| formula | case | functional | remark | result |
|---|---|---|---|---|
| aqueous Si–Si hydrolysis of the silicon model cluster SiH(SiH3)F–SiH3 | neat H₂O, associative path, 3 added explicit H₂O | DLPNO-CCSD(T)/CBS//B3LYP-D4 plus ωB97M-V/SMD solvation | this method missed its lab check; in ωB97M-V/SMD it lies below a neighboring minimum, so is no barrier from that side | first transition-state Gibbs energy referenced to infinitely separated reactants (silicon–oxygen bond formation and 2 hydrogen transfers, 25 °C) 83.0 kJ/mol |
| aqueous cleavage of the Si-O bond of SiH-O at a corner of the cage Si4O6, whose other corners bear H (a cluster model of hydrogen silsesquioxane) by F⁻ | 3 additional explicit water molecules, 1 M etchant, associative mechanism | ωB97M-V/SMD//B3LYP-D4 | this method missed its lab check; no saddle was found, so a constrained structure stands in for it; in ωB97M-V/SMD it lies below a neighboring minimum, so is no barrier from that side | Gibbs energy of activation Δ‡G for TS1 measured from the isolated reactants (formation of the Si-F bond, 25 °C) 38.7 kJ/mol |
| the aqueous cleavage of the Si-C bond of SiF3-CH(SiH3)2 (a cluster model of SiC or SiCO) by OH⁻ | 3 further explicit waters, etchant at 1 mol/L, associative path | ωB97M-V/C-PCM//B3LYP-D4 | this method missed its lab check; no saddle was found, so a constrained structure stands in for it | Gibbs energy of activation Δ‡G for TS1 measured from the isolated reactants (formation of the Si-O bond, 25 °C) 40.8 kJ/mol |